Calculated properties

Hf2Sn (space group Pnma, #62)
functional: r2SCAN
net magnetic moment μ: 0.00 μB/atom

Ni13Ga9(110) (space group C2/m, #12), spin polarisation off
functional: r2SCAN
vacuum work function: 4.48 eV